L10 CuAu, point defect Li_Cu, 1 in 16
functional: HISS
average DOS within approximately ±0.4 eV of the Fermi level: 0.219 states/eV per atom